According to r2SCAN+D3(BJ), Li2Y2I5Br3 [Cm] (remark: doubtful) has an electron band mass of 0.98 m0.